ωB97X-D3(BJ) run on gaseous ZnMe2(thf)⁺, doublet, cation of: dimethyl(tetrahydrofuran)zinc finished: highest Hirshfeld spin population on one methyl ligand = 0.66, Hirshfeld spin population on the tetrahydrofuran ligand = 0.01
ωB97X-D3(BJ) run on gaseous GaMe3(NCMe)⁺, doublet, cation of: (acetonitrile)trimethylgallium finished: highest Hirshfeld spin population on one methyl ligand = 0.76, Hirshfeld spin population on the acetonitrile ligand = 0.01
ωB97X-D3(BJ) run on gaseous AlMe3(OH2)⁺, doublet, cation of: aquatrimethylaluminium finished: highest Hirshfeld spin population on one methyl ligand = 0.76, Hirshfeld spin population on the aqua ligand = 0.01
ωB97X-D3(BJ) run on gaseous InMe3(OMe2)⁺, doublet, cation of: (dimethyl ether)trimethylindium finished: highest Hirshfeld spin population on one methyl ligand = 0.80, Hirshfeld spin population on the dimethyl ether ligand = 0.01
ωB97X-D3(BJ) run on gaseous BMe2(OiPr)⁺, doublet, cation of: isopropoxydimethylborane finished: highest Hirshfeld spin population on one methyl ligand = 0.45, Hirshfeld spin population on the isopropoxo ligand = 0.20
ωB97X-D3(BJ) run on gaseous SiMe3(SH)⁺, doublet, cation of: trimethyl(sulfanyl)silane finished: highest Hirshfeld spin population on one methyl ligand = 0.03, Hirshfeld spin population on the sulfanyl ligand = 0.91
ωB97X-D3(BJ) run on gaseous SnMe3(OH)⁻, doublet, anion of: hydroxotrimethyltin (remark: the ion is at best metastable) finished: highest Hirshfeld spin population on one methyl ligand = 0.22, Hirshfeld spin population on the hydroxo ligand = 0.20
ωB97X-D3(BJ) run on gaseous GeMe3(OCH2CF3)⁺, doublet, cation of: trimethyl(2,2,2-trifluoroethoxy)germane finished: highest Hirshfeld spin population on one methyl ligand = 0.65, Hirshfeld spin population on the 2,2,2-trifluoroethoxo ligand = 0.10